clean (111) surface of platinum, surface Pt atom (bonded to 9 Pt, and to Cl of the adsorbate; level with the adsorbate-free surface's top heavy atom; one of 6 alike) beside the adsorbed product of the step WCl4* → WCl3* + Cl* (earlier: WCl5 dissociates at its bond to Cl), surface concentration Γ = 0.94 nm⁻² / r²SCAN on r²SCAN+rVV10 geometries (remark: the program warned about the relaxation's electronic state; the product may have lower forms) / Bader charge of Pt (ground state) 0.06 e / Bader charge of Pt (with the core hole, counting its charge) 0.10 e / range of the initial-state Pt 4f7/2 shifts over the like atoms (highest less lowest) 0.06 eV